DFT results

Crystal, Space group, System, Method, Remark, Result
Al3TiN4, Pm-3m, dilute Si solute, r2SCAN, it replaces Ti, heat of solution at saturation 0.74 eV; change of volume -4.9 Å³ per solute atom
Hf3Zn3N, "Fd-3m, #227", dilute Co dopant, r2SCAN, it replaces Zn, heat of solution at saturation 0.15 eV; change of volume -2.5 Å³ per solute atom; solute moment 1.1 μB